DFT results

crystal; space group; system; theory; remark; result
the reaction RuF2* → RuF* + F* on Ru(0001); -; -; RPBE//rev-vdW-DF2; this method puts whole depositions too far uphill; surface reaction energy ΔE, each adsorbate in its own cell -0.38 eV
low-density non-crystalline InGaZnO4 (mass density 5.24 g/cm³); -; "In atom (bonded to 5 O; 3.94 Å from the defect) at interstitial H (charge -1; as H on metal; nearest metals In at 1.8 Å, In at 2.8 Å, Ga at 3.0 Å, Zn at 3.2 Å and In at 3.3 Å)"; DFT (r2SCAN); "such values missed their lab check, which had only other elements; a learned potential made the glass; usually not the lowest form at this charge; includes a lasting rearrangement of the glass"; "¹¹⁵In nuclear quadrupole coupling constant (C_Q) -257 MHz; ηQ 0.04"
α-cristobalite SiO2(101) with 4.9 NH2 per nm²; -; reaction N-H* + InMe3 → N-InMe2* + CH4 (first ligand exchange), 1.63 nm² cell; r2SCAN+rVV10; "the surface is metastable, as it has a lower form; charges from the smooth valence density"; "Bader atomic charge on the reacting H centre at the saddle point 0.39 e; Bader atomic charge on the reacting In centre at the saddle point 1.33 e; Bader atomic charge on the reacting C centre at the saddle point -0.41 e"
monoclinic HfO2; P21/c; Ba on Hf's site, net spin 0 μB at charge 0 and 1 μB at charge -1; hybrid DFT (HSE06); "one charge is never the lowest (negative U); the host also self-traps holes; from an extrapolated curve; such barriers missed their lab check, and real ones can be far lower"; Marcus barrier for hole capture in charge state -1 0.19 eV
added Sn atom in a-Ta4N5; -; initially placed in the largest voids and relaxed, averaged over sites; PBEsol on r2SCAN geometries; "not checked against measurements; a learned potential made the glass; the glass settled further at some sites"; heat of solution relative to bulk Sn 1.50 eV
θ-Al2O3; C2/m; F on O's site next to interstitial H, in its lowest form at each charge; DFT (r2SCAN); not checked against measurements; "relaxation volume (charge state -2, electron reservoir at the VBM) 11.2 Å3; relaxation volume at charge -2, Fermi level at the bottom of the conduction band -3.2 Å3; slope of defect formation energy vs. (001) biaxial tensile strain, charge state -2, Fermi level at VBM -199 meV/%; formation energy change per unit tensile strain under [100] uniaxial stress, q = -2, EF at the valence band maximum -75 meV/%"
SiO2 layer on the (001) surface of silicon; -; "added F atom (bonded to 1 Si at 1.58 Å; 2.7 Å into the amorphous SiO2 from the interface) at a Si dangling bond (backed by three O) with added F (charge 0; 2.9 Å into the amorphous SiO2 from the interface) in a stack"; PBEsol ΔSCF on HSE06 geometries; "atoms' shifts narrowly missed their lab check; one small model of the interface"; F 1s core-electron binding energy (CEBE) from the Si VBM, anchored to one measured line 687.09 eV